We ran r2SCAN with spin–orbit coupling on AgScCr2O8 in I-4m2 and found that its SOC-induced valence-band spin splitting is 0.00 meV and its magnitude of the conduction-band spin splitting is 0.00 meV.
When tetragonal AlPt5P in P4/mmm is calculated with r2SCAN meta-GGA, the Bader volume averaged over Pt sites is 17.7 Å^3, the Bader volume averaged over Al sites is 5.2 Å^3 and the Bader volume averaged over P sites is 10.9 Å^3.
We ran r2SCAN meta-GGA on monoclinic Y6As3P2Te in C2/m and found that its formation energy per atom is -1.81 eV/atom.
We ran r2SCAN meta-GGA on tetragonal ZnAuPd2 in P4/mmm and found that its cell volume per atom is 15.1 Å^3/atom.
When orthorhombic Au5CuPd in Cmmm is calculated with r2SCAN meta-GGA, the occupation n_4d per Pd atom is 9.4, the EF-referenced center of mass of the occupied Pd 4d partial DOS is -2.31 eV, the occupation n_3d per Cu atom is 9.9, the EF-referenced center of mass of the occupied Cu 3d partial DOS is -2.02 eV, the occupation n_5d per Au atom is 9.7 and the EF-referenced center of mass of the occupied Au 5d partial DOS is -4.29 eV.
We ran r2SCAN meta-GGA on Sc6Te2S in C2/m and found that its G-modulus is 45.2 GPa, its elastic modulus (E) is 114 GPa, its lateral contraction ratio ν is 0.26, its crystallographic density Dx is 4.66 g/cm³, its bulk modulus under hydrostatic loading is 76.8 GPa and its universal anisotropy index A^U is 0.51.
When C14H16N6NiO4S2 in P-1 is calculated with r2SCAN+rVV10, the occupation n_3d per Ni atom is 8.2, the occupied Ni 3d band center relative to the valence band maximum is -1.46 eV, the occupation n_2p per C atom is 2.5, the occupied C 2p band center relative to the valence band maximum is -5.35 eV, the occupation n_2p per O atom is 4.9 and the occupied O 2p band center relative to the valence band maximum is -4.23 eV.
When hexagonal Fe3Mn3MgP4 in P-6m2 is calculated with r2SCAN meta-GGA, the magnetization M is 0.00 μB per atom.